Compound  Symmetry  Case  Method  Remark  Result
NH2N adsorbed on Ru(10-15)  -  -  optB88-vdW//rev-vdW-DF2  the same calculation in rev-vdW-DF2 missed its lab check  E_f (vs. NH₃(g), H₂(g)) 0.47 eV
free-standing Hf₀.₅Zr₀.₅O₂ slab (parent phase: polar orthorhombic Pca21, orientation: (111), cation layers: 8)  -  polar axis: c, ordering: alternate Hf and Zr planes, adsorbates per 45 Å²: 1 OH⁻ on positive face, 1 H⁺ on negative face  r2SCAN+rVV10  not checked against measurements  mean M–(μ_2-O) bond distance on the face with positive bound charge 2.02 Å; mean net Bader charge of O coordinated to 2 metal atoms at the positive polar face -1.28 e; mean M–(μ_3-O) bond distance on the face with positive bound charge 2.18 Å; mean net Bader charge of O coordinated to 3 metal atoms at the positive polar face -1.33 e; mean M–(μ_4-O) bond distance on the face with positive bound charge 2.19 Å; mean net Bader charge of O coordinated to 4 metal atoms at the positive polar face -1.35 e
amorphous InGaZnO4 of low density (5.53 g/cm³)  -  O atom (neighbours Zn at 1.95 Å (which has 4 O), Zn at 1.95 Å (4 O), Zn at 2.02 Å (4 O), Zn at 2.04 Å (4 O); 3.45 Å from the defect) at an O vacancy (charge 0; the missing O was bonded to 1 In, 1 Ga and 1 Zn; nearest metals Zn at 1.4 Å, Ga at 1.7 Å, In at 1.9 Å, Zn at 2.8 Å and Zn at 3.4 Å)  HSE06 ΔSCF on r2SCAN geometries  not checked against measurements; a learned potential made the glass  ΔE_B(O 1s) with respect to the pristine-film O average -0.01 eV
gas-phase DEA reaction SiHBrI₂ + e⁻ → SiHBrI⁻ + I  -  -  ωB97M-V//ωB97X-D3(BJ)  not checked against measurements  thermodynamic threshold (T = 0 K) 0.21 eV
hexagonal La2O3  P-3m1  interstitial Mo  r2SCAN with HSE06 band edges  a lower state may be missing; a charge may not be stable; such peaks were too low in GaN  peak photon energy emitted if hole capture by the +1 charge state is radiative 1.98 eV
gas-phase dissociative electron attachment e⁻ + LaCl2(NEtMe) → LaCl2 + NEtMe⁻  -  -  B2GP-PLYP-D3(BJ)//ωB97X-D3(BJ)  not checked against measurements  thermodynamic threshold (T = 0 K) 3.23 eV
the aqueous equilibrium [MoO3(OH)]⁻ + C2H5NO2 ⇌ [MoO3(C2H4NO2)(H2O)]⁻  -  ligand, in any protonation state: glycinate  r2SCAN-D4/SMD//B3LYP-D4 with no outer waters  not checked against measurements, and ωB97M-V/SMD's mean absolute error on binding constants is 8.1 log units  logarithm of the equilibrium constant (log_10 K) at 25 °C -1.6
monoclinic Ga₂O₃  -  substitutional As impurity at the O site (AsO), charge 0, spin 1/2, on the O site with 3 Ga at a mean 1.91 Å, about Cs symmetry, nucleus: Ga with 4 O at 1.84 to 1.87 Å, 3.02 Å from the atom with the most spin, mean of 2 alike  DFT-HSE06  this charge is never the stable one  C_Q(⁶⁹Ga) 18.8 MHz; electric field gradient asymmetry parameter 0.40; Voronoi spin population of the atom 0.014 electrons; site-projected net spin of s character (PAW sphere) -0.002 electrons; PAW-sphere p spin population of the atom -0.002 electrons; d-projected spin magnetization within the atom's PAW sphere 0.003 electrons
dissociation of an isolated GeF₃(OH) molecule into GeF₂(OH) and F⁻ upon capture of a free electron  -  -  r2SCAN-D4//ωB97X-D3(BJ)  not checked against measurements  thermodynamic threshold (T = 0 K) 1.93 eV
PF₂O(a) → PFO(a) + F(a) on the Rh(211) facet  -  -  rev-vdW-DF2  this method missed its lab check  reaction barrier measured from the adsorbed reactant 0.83 eV
gas-phase reaction IrCl(cod) + NH3 → Ir(NH2)(cod) + HCl  -  cod: 1,5-cyclooctadiene  PBE0-D3(BJ)  not checked against measurements; a species has a lower, rearranged form  reaction enthalpy ΔH_r at T = 298 K 113.8 kJ mol⁻¹; reaction entropy at 298 K and 1 bar -3 J/(mol K)
O loss from IrO(MeC(NMe)2)* on Ir(111) giving Ir(MeC(NMe)2)* + O*  -  Me-amd: N,N'-dimethylacetamidinate  optB88-vdW//rev-vdW-DF2  this method puts whole depositions too far uphill  ΔE_r (each adsorbed species calculated separately) 0.26 eV
hydrogen interstitial defect in amorphous In-Ga-Zn oxide of metal composition In:Ga:Zn = 1:3:6  -  +1 charge state, OH with O bonded to Zn×3 (1.94/2.03/2.07 Å), d(H···O) = 1.54 Å to the next O  DFT-r2SCAN  a learned potential made the glass; this method's wavenumbers just missed their lab check  ω(O-H), harmonic stretch 2658 cm^-1; O-H bond length 1.020 Å; Bader charge of the hydrogen atom 0.62 e
gaseous Sc(NH2)2  -  name: diamidoscandium  binary-encounter-Bethe (BEB) theory on Hartree-Fock orbitals with an ωB97M-V threshold  not checked against measurements; Hartree-Fock's electronic state may differ from DFT's  total electron-impact ionization cross section at 8 eV 0.789 Å²; total electron-impact ionization cross section at 10 eV 1.38 Å²; total electron-impact ionization cross section at 12 eV 2.19 Å²; total electron-impact ionization cross section at 15 eV 3.39 Å²; total electron-impact ionization cross section at 20 eV 5.34 Å²; total electron-impact ionization cross section at 30 eV 7.73 Å²
body-centered cubic Nb  -  substitutional Ge impurity (GeNb)  DFT-PBEsol  this method missed its lab check  triply degenerate eigenvalue of the elastic dipole tensor (> 0 for dilatation of the crystal) -4.1 eV
gas-phase dissociation Ti(allyl)Cl3 → Ti(allyl)Cl2 + Cl  -  -  B2GP-PLYP-D3(BJ)//ωB97X-D3(BJ)  not checked against measurements  BDE at 0 K 3.71 eV